Simulation summary

[DFT-HSE06] low-density amorphous InGaZnO₄ (5.24 g/cm³) with one O atom replaced by N, oxygen position formerly bound to one gallium (1.87 Å) and two indium atoms (2.11, 2.15 Å) (remark: a learned potential made the glass; not checked against measurements, and a related check on crystals missed; the RPA puts such levels lower in energy; one site in one model): transition level below conduction band (+1/-1) = 1.17 eV
[DFT-HSE06] O-site Cl dopant in amorphous InGaZnO (In/Ga/Zn = 2/3/1), O site, defect-free cell: d(O–Ga) = 1.86 Å, d(O–Zn) = 2.05 Å, d(O–In) = 2.10, 2.30 Å (remark: a learned potential made the glass; not checked against measurements; one site in one model; the ion has left its site, so it's more like an interstitial near a neutral vacancy): transition level below conduction band (+1/-1) = -0.40 eV